Simulation summary

With DFT-r2SCAN, we obtain for PtIn (P63/mmc) a phonon resistivity ρ$_{ph}$ perpendicular to c at room temperature of 4.614 μΩ·cm, a ρ$_{ph}$(300 K) along c of 9.832 μΩ·cm, an electron-phonon coupling constant λ of 0.228 and an average distance an electron travels between collisions at room temperature of 24.27 nm. With DFT-PBEsol, we obtain for ScSe (No. 194) a phonon resistivity ρ$_{ph}$ perpendicular to c at room temperature of 43.63 μΩ·cm, a ρ$_{ph}$(300 K) along c of 89.59 μΩ·cm, an electron-phonon coupling constant λ of 0.248 and an average distance an electron travels between collisions at room temperature of 6.414 nm. With DFT-r2SCAN, we obtain for ZrAgIn$_2$ (No. 123) a phonon resistivity ρ$_{ph}$ perpendicular to c at room temperature of 16.83 μΩ·cm, a ρ$_{ph}$(300 K) along c of 11.84 μΩ·cm, an electron-phonon coupling constant λ of 0.228 and an average distance an electron travels between collisions at room temperature of 13.15 nm. Calculations on Zr$_3$Mo$_2$ (No. 166) (on the lattice of Ti3Mo2) with DFT-r2SCAN yield a phonon resistivity ρ$_{ph}$ perpendicular to c at room temperature of 37.86 μΩ·cm, a ρ$_{ph}$(300 K) along c of 22.07 μΩ·cm, an electron-phonon coupling constant λ of 0.899 and an average distance an electron travels between collisions at room temperature of 2.997 nm. Calculations on LaRhSi$_2$ (No. 166) with DFT-r2SCAN yield a phonon resistivity ρ$_{ph}$ perpendicular to c at room temperature of 32.36 μΩ·cm, a ρ$_{ph}$(300 K) along c of 62.02 μΩ·cm, an electron-phonon coupling constant λ of 0.526 and an average distance an electron travels between collisions at room temperature of 5.457 nm. With DFT-PBEsol, we obtain for Ta$_2$PtAl$_3$ (No. 194) (on the lattice of Ta2NiAl3) a phonon resistivity ρ$_{ph}$ perpendicular to c at room temperature of 23.51 μΩ·cm, a ρ$_{ph}$(300 K) along c of 6.920 μΩ·cm, an electron-phonon coupling constant λ of 0.121 and an average distance an electron travels between collisions at room temperature of 19.81 nm. Calculations on MgRh2B2 (I4/mmm) (on the lattice of MgCo2B2) with DFT-PBEsol yield a phonon resistivity ρ$_{ph}$ perpendicular to c at room temperature of 5.950 μΩ·cm, a ρ$_{ph}$(300 K) along c of 12.27 μΩ·cm, an electron-phonon coupling constant λ of 0.169 and an average distance an electron travels between collisions at room temperature of 24.27 nm. With DFT-r2SCAN, we obtain for Mg$_5$Ag (No. 155) a phonon resistivity ρ$_{ph}$ perpendicular to c at room temperature of 5.973 μΩ·cm, a ρ$_{ph}$(300 K) along c of 4.702 μΩ·cm, an electron-phonon coupling constant λ of 0.211 and an average distance an electron travels between collisions at room temperature of 27.38 nm. Calculations on YAuInGa$_4$ (No. 123) with DFT-r2SCAN yield a phonon resistivity ρ$_{ph}$ perpendicular to c at room temperature of 19.20 μΩ·cm, a ρ$_{ph}$(300 K) along c of 42.17 μΩ·cm, an electron-phonon coupling constant λ of 0.690 and an average distance an electron travels between collisions at room temperature of 5.802 nm. Calculations on Y$_3$AlN (No. 221) (-0.8% biaxial strain in the (111) plane) with DFT-r2SCAN yield a phonon resistivity ρ$_{ph}$ perpendicular to c at room temperature of 24.68 μΩ·cm, a ρ$_{ph}$(300 K) along c of 24.88 μΩ·cm, an electron-phonon coupling constant λ of 0.220 and an average distance an electron travels between collisions at room temperature of 9.319 nm. Calculations on TiZr$_2$Zn$_3$ (No. 123) with DFT-r2SCAN (remark: doubtful) yield a phonon resistivity ρ$_{ph}$ perpendicular to c at room temperature of 29.04 μΩ·cm, a ρ$_{ph}$(300 K) along c of 36.64 μΩ·cm, an electron-phonon coupling constant λ of 0.080 and an average distance an electron travels between collisions at room temperature of 18.18 nm. Calculations on SrAu$_2$In (No. 166) with DFT-r2SCAN yield a phonon resistivity ρ$_{ph}$ perpendicular to c at room temperature of 12.78 μΩ·cm, a ρ$_{ph}$(300 K) along c of 46.08 μΩ·cm, an electron-phonon coupling constant λ of 0.624 and an average distance an electron travels between collisions at room temperature of 7.215 nm. Calculations on ZnPd5Al4 (P4/mmm) (on the lattice of MgPd5Al4) with DFT-r2SCAN yield a phonon resistivity ρ$_{ph}$ perpendicular to c at room temperature of 9.883 μΩ·cm, a ρ$_{ph}$(300 K) along c of 10.37 μΩ·cm, an electron-phonon coupling constant λ of 0.464 and an average distance an electron travels between collisions at room temperature of 11.31 nm. Calculations on Ti$_4$ZnAlN$_2$ (No. 187) with DFT-r2SCAN yield a phonon resistivity ρ$_{ph}$ perpendicular to c at room temperature of 35.64 μΩ·cm, a ρ$_{ph}$(300 K) along c of 86.78 μΩ·cm, an electron-phonon coupling constant λ of 0.233 and an average distance an electron travels between collisions at room temperature of 6.888 nm. Calculations on CaNi$_2$Ge$_2$ (No. 139) with DFT-r2SCAN yield a phonon resistivity ρ$_{ph}$ perpendicular to c at room temperature of 19.43 μΩ·cm, a ρ$_{ph}$(300 K) along c of 16.75 μΩ·cm, an electron-phonon coupling constant λ of 0.436 and an average distance an electron travels between collisions at room temperature of 5.953 nm. Calculations on Ru$_3$Si$_2$ (No. 164) with DFT-r2SCAN yield a phonon resistivity ρ$_{ph}$ perpendicular to c at room temperature of 25.45 μΩ·cm, a ρ$_{ph}$(300 K) along c of 35.19 μΩ·cm, an electron-phonon coupling constant λ of 0.922 and an average distance an electron travels between collisions at room temperature of 2.444 nm.